Formula & Symmetry & Theory & Remark & net spin moment [μB/atom] \\
\hline
Co3S4 & Fd-3m & r2SCANh & in its own antiferromagnetic order & 0.00 \\
C14 HfMn2 & - & RPBE & in its own antiferromagnetic order & 0.00 \\
AuCu3-type UAl3 & - & DFT-r2SCAN & in its own antiferromagnetic order & 0.00 \\
A15 Cr3Ga & Pm-3n & r2SCAN0 & in its own antiferromagnetic order & 0.00 \\